Calculations on Hf$_5$Te$_4$ in I4/m, #87 (under +3% shear between [001] and [100]) with MS1 yield a calculated band-gap energy of 0.00 eV.
With r2SCAN, we obtain for chalcopyrite zinc silicon arsenide (biaxial ε$_∥$ = -1.2%, (110) plane) a calculated band-gap energy of 1.29 eV. In experiments on unstrained ZnSiAs2 (I-42d), the band gap is 1.74 eV.
With optB86b-vdW, we obtain for silver dicyanamide in Pnma, #62 a calculated band-gap energy of 3.49 eV.
Calculations on Fe$_3$CoPtNi$_7$ in Pmmm, #47 (biaxial ε$_∥$ = +0.5%, (001) plane) with HSE06 yield a calculated band-gap energy of 0.00 eV.
Calculations on Au$_8$Ag in I4/mmm, #139 (uniaxially strained by +1% along [110]) with r2SCAN yield a calculated band-gap energy of 0.00 eV.
With evGW0@r2SCAN, we obtain for Ba2TiO2S2 in P21/m a calculated band-gap energy of 5.08 eV.
With vdW-DF-cx, we obtain for In$_5$Ga$_3$As$_5$Sb$_3$ in R3m, #160 (biaxial ε$_∥$ = -1.2%, (0001) plane) a calculated band-gap energy of 0.00 eV.
With r2SCAN, we obtain for Ti$_6$CoNi in P-6m2, #187 a calculated band-gap energy of 0.00 eV.
With PBE0, we obtain for Li$_2$CaPbCl$_6$ in R3, #146 (uniaxially strained by +1.5% along [0001]) a calculated band-gap energy of 6.00 eV.
With PBEsol+SOC, we obtain for C8H5NiS5 in P21 (at 3 GPa) a calculated band-gap energy of 0.00 eV.
With HSE06, we obtain for NbPdSi in Pnma, #62 (uniaxially strained by +2% along [100]) a calculated band-gap energy of 0.00 eV.
Calculations on In$_5$AlP$_6$ in Pm, #6 (lattice fixed to that of In$_5$AlAs$_6$) with HSE06 yield a calculated band-gap energy of 1.09 eV.
Calculations on Al$_5$PSb$_4$ in I-4, #82 (at p = 3 GPa) with r2SCAN yield a calculated band-gap energy of 1.42 eV.
With HSE06, we obtain for Rb$_2$InAuH$_6$ in I4/mmm, #139 a calculated band-gap energy of 0.00 eV.
With r2SCAN+D3(BJ), we obtain for carbon dioxide-I (at p = 8 GPa) a calculated band-gap energy of 8.10 eV.
With PBEsol+DMFT, we obtain for Ti$_3$WAl$_2$ in P4/mmm, #123 a calculated band-gap energy of 0.00 eV.
With r2SCAN+SOC, we obtain for RuPd$_3$ in Pm-3m, #221 a calculated band-gap energy of 0.00 eV.
With LDA, we obtain for L10 MnGa in P4/mmm (remark: not the ground state) a calculated band-gap energy of 0.00 eV.
With HSE06, we obtain for Zn$_2$Hg$_3$SeTe$_4$ in Immm, #71 a calculated band-gap energy of 0.00 eV.
Calculations on GaB$_2$N$_2$As in Fmm2, #42 with DD-PBE0 yield a calculated band-gap energy of 1.36 eV.
Calculations on Hg$_5$STe$_4$ in Imm2, #44 (biaxial ε$_∥$ = +3%, (010) plane) with HSE06 yield a calculated band-gap energy of 0.00 eV.
Calculations on Ru$_3$CuPtNi$_7$ in Pmmm, #47 with HSE06 yield a calculated band-gap energy of 0.00 eV.
Calculations on Lu$_6$O$_3$N$_2$ in C2/m, #12 (biaxial ε$_∥$ = -1.5%, (100) plane) with HSE12 yield a calculated band-gap energy of 0.00 eV.
Calculations on Ba$_2$SeH$_2$ in I4/mmm, #139 (uniaxially strained by +1.6% along [100]) with vdW-DF3-opt2 yield a calculated band-gap energy of 1.96 eV.